Calculated properties

tetragonal In2 Pb1 Rb2 Sn1 in #99, +3.6% shear, axes [001] and [110]
functional: PBEsol
lowest zone-centre optic mode frequency (negative when imaginary): 32.38 cm⁻¹

CuBaF3 in Pm-3m
functional: r2SCAN
V/N: 14.9 Å³/atom

zinc-blende ZnSe in F-43m, +3% uniaxial strain along [111], other dimensions held
functional: PBEsol+U
strain energy: 5.941 meV per atom
uniaxial stress (+ tensile, − compressive): 3.320 GPa

monoclinic Ag4 Ge2 S4 Se1 Te1 in #8
functional: HSE06
mean Se–neighbor distance (4 nearest neighbors): 2.616 Å
mean Te–neighbor distance (4 nearest neighbors): 2.722 Å

InGaS2Te in Cc
functional: r2SCAN
heat of formation: -0.63 eV atom⁻¹

tetragonal Au3 Hg1 Mg2 Y2 in #107
functional: HSE06
lowest zone-centre optic mode frequency (negative when imaginary): 46.35 cm⁻¹

orthorhombic Pt2 Sn1 Y2 in #71
functional: r2SCAN
near-Fermi-level density of states (DOS, window half-width ≈ 0.2 eV): 0.585 states/eV per atom
ħω_p (directional average): 4.091 eV
(ρλ)_avg over directions: 16.57 10⁻¹⁶ Ω m²

trigonal Cu2 Eu3 Mg2 P4 in #164
functional: MACE-MPA-0 (machine-learned potential)
K0: 66 GPa